First-principles data

We ran optB88-vdW//rev-vdW-DF2 on the reaction Al(C2H5)2(Cp)* → Al(C2H5)2* + (Cp)* on Al/Ir-terminated IrAl(110) (remark: this method puts whole depositions too far uphill) and found that its energy change of the surface reaction, each species adsorbed on its own is 0.16 eV.
When CH3C(C)OH(ads) → CH2C(C)OH(ads) + H(ads) on the Cu(111) surface is calculated with RPBE//rev-vdW-DF2 (remark: not checked against measurements), the energy change of the surface reaction, each species adsorbed on its own is 1.11 eV.
We ran rev-vdW-DF2//r2SCAN+rVV10 on the reaction [S]* + Ta(NtBu)(NMe2)3 → NMe2* + [S]Ta(NtBu)(NMe2)2* (Ta(NtBu)(NMe2)3 = (tert-butylimido)tris(dimethylamido)tantalum) at a full inhibitor layer of butanethiol (bound by BuSH → C4H9* + S* + ½ H2; 2.7 per nm²) on bare W(110) (1.48 nm² cell) (remark: not checked against measurements) and found that its reaction energy with the products still adsorbed, referenced to the separated reactants is 0.38 eV.
We ran optB88-vdW//r2SCAN+rVV10 on the reaction Hacac → acac* + H* (by O-H scission; Hacac = acetylacetone (enol)) on bare Co(0001) slab (0.84 nm² periodic slab model) (remark: not checked against measurements) and found that its reaction energy with the products still adsorbed, referenced to the separated reactants is -1.44 eV.
We ran ωB97M-V//r2SCAN+rVV10 on the reaction O-H* + (O)2HfCl2* → (O)3HfCl* + HCl (later ligand exchange; following O-H* + HfCl4 → O-HfCl3* + HCl and then O-H* + O-HfCl3* → (O)2HfCl2* + HCl; the grafted Hf is bonded to two O and one OH of the surface) on a-SiO2 surface, OH coverage 4.1 nm⁻² (1.45 nm² simulation cell) (remark: not checked against measurements; one patch of a glass that a learned potential made) and found that its reaction energy to the separated products is 1.27 eV, its reaction energy to the adsorbed products, before desorption is 0.73 eV and its desorption energy of the gaseous product is 0.54 eV.
We ran rev-vdW-DF2 on the dissociation step CH3NH(a) → CH3(a) + NH(a) on the Si-terminated (10-11) slab of hexagonal MoSi2 (remark: not checked against measurements) and found that its energy change of the surface reaction, each species adsorbed on its own is -0.33 eV.
When dissociation of adsorbed PtCl2 into adsorbed PtCl and an adsorbed Cl atom on Si-terminated PtSi(011) (axes b < a < c) is calculated with optB88-vdW//rev-vdW-DF2 (remark: this method puts whole depositions too far uphill), the energy change of the surface reaction, each species adsorbed on its own is -0.61 eV.
We ran r2SCAN+rVV10//rev-vdW-DF2 on the reaction Mo(N(CH3)2)* + H* → Mo* + HN(CH3)2* on Mo/N-terminated β-Mo2N(001) (remark: this method puts whole depositions too far uphill) and found that its energy change of the surface reaction, each species adsorbed on its own is 0.71 eV.
When SiH2F2(ads) → SiHF2(ads) + H(ads) on the Mo(321) surface is calculated with rev-vdW-DF2 (remark: not checked against measurements), the energy change of the surface reaction, each species adsorbed on its own is -0.84 eV.
When the reaction Ti(N(CH3)2)(Cp)* → Ti(N(CH3)2)* + (Cp)* on Al-terminated γ-TiAl(110) is calculated with r2SCAN+rVV10//rev-vdW-DF2 (remark: this method puts whole depositions too far uphill; the energy of spin polarization is rev-vdW-DF2's; the slab's lower magnetic state isn't used), the energy change of the surface reaction, each species adsorbed on its own is 1.83 eV.
When CF2CO(ads) → CFCO(ads) + F(ads) on the Ru(0001) surface is calculated with optB88-vdW//rev-vdW-DF2 (remark: not checked against measurements), the energy change of the surface reaction, each species adsorbed on its own is -0.70 eV.
When the reaction SiFI* → SiF* + I* on Si-terminated C54-TiSi2(111) is calculated with optB88-vdW//rev-vdW-DF2 (remark: not checked against measurements), the energy change of the surface reaction, each species adsorbed on its own is 0.04 eV.